{"formula": "O vacancy with added F near the amorphous Al2O3/amorphous InGaZnO4 interface", "case": "0.7 angstroms inside the InGaZnO4 (amorphous) from interface 2", "xc": "DFT (r2SCAN)", "remark": "one site in one model; a lower structure may be missing; not checked against measurements", "E_bind (> 0 if bound) relative to interstitial F 6.3 Å into amorphous InGaZnO4, E_F at VBM (a-InGaZnO4) [eV]": 1.50, "energy to release F to an interstitial site 6.3 Å into amorphous InGaZnO4, Fermi level at mid-gap of amorphous InGaZnO4 [eV]": 2.27}